DFT results

SrLa2TiO6 (C2/m) was studied in DFT (PBEsol) (remark: without LO-TO splitting), where its highest Γ-point phonon frequency equals 667 1/cm.